6-atom Rh nanocluster on a bare rutile TiO₂(110) support, lowest-energy structure found, unreacted with the surface by rev-vdW-DF2 (remark: the same calculation in r2SCAN+rVV10 missed its lab check; depends on the slab's thickness) → binding energy per atom against isolated adatoms (positive if bound) 1.34 eV, energy to detach one atom as an isolated adatom 1.53 eV, energy per atom relative to the bulk metal 1.92 eV, binding energy per atom against free atoms (positive if bound) 4.19 eV, energy to split into adsorbed clusters of 4 and 2 atoms 2.19 eV, energy to split into adsorbed clusters of 3 and 3 atoms 3.02 eV
Ti_2 cluster on Si(111):H with each top-layer Si atom bonded to one H, lowest energy found, reactions with the surface allowed by GGA-PBEsol (remark: the same calculation in r2SCAN+rVV10 missed its lab check; it reacts with the surface, and a lower structure may well be missing) → binding energy per atom against isolated adatoms (positive if bound) 0.97 eV, energy per atom relative to the bulk metal 1.33 eV, binding energy per atom against free atoms (positive if bound) 4.49 eV